Simulation summary

With r2SCAN, we obtain for lithium aluminum disulfide (P4_32_12, no. 96) a net spin moment of 0.0 μ_B/atom.